diamond cubic elemental silicon (Fd-3m), nearest-neighbor Au(Si)–C(i) pair, Cs geometry, charge q = -2 | HSE06 at r²SCAN's lattice | average C–Si bond length (3 bonds of the defect C, 64-site supercell, single k-point) 1.830 Å